DFT results

Within a fit to the RPA's screening (on r²SCAN's bands), chalcopyrite silver indium telluride is found to have a reciprocal screening length of 1.13 Å⁻¹.